First-principles data

MACE-MPA-0 (machine-learned potential) gives HoIr2Sn2 (space group I4/mmm) a volume per atom of 21.2 A^3/atom.

GGA-PBEsol predicts that WMo2 (space group Fmmm) (+2% uniaxial strain along [001]) has a density of states N(E) averaged over approximately EF ± 0.2 eV of 0.544 states/eV per atom, a mean magnitude of the group velocity on the Fermi surface of 7.775 10⁵ m/s and a longitudinal stress in uniaxial tension (+) or compression (−) of 6.544 GPa.

PBE+U gives Ni2WO6 (space group P42/mnm) a unit-cell parameter a of 4.644 Å and a c-axis lattice parameter of 8.957 Å.

MACE-MPA-0 (machine-learned potential) predicts that tetragonal Hf₃VCN₃ (space group I4mm, #107) has an incompressibility of 262 GPa.

r²SCAN predicts that rhombohedral La₂TiBiO₆ (space group R3, #146) (P = 2 GPa) has a largest on-site spin moment of 0.106 μ_B.

MACE-MPA-0 (machine-learned potential) predicts that rhombohedral Sc₅BN₆ (space group R32, #155) has a formation energy of -1.52 eV per atom.

Measurements on CaO (Fm-3m) find a smallest direct gap of 6.88 eV (NaCl structure, 2 K, at X). HSE06@PBE predicts that CaO has a theoretical lowest direct band-gap energy E_dir of 6.026 eV.

GFN1-xTB (tight binding) predicts that rhombohedral AgCuCl₂ (space group R3m, #160) (P = 3 GPa) has a theoretical lowest direct band-gap energy E_dir of 1.671 eV.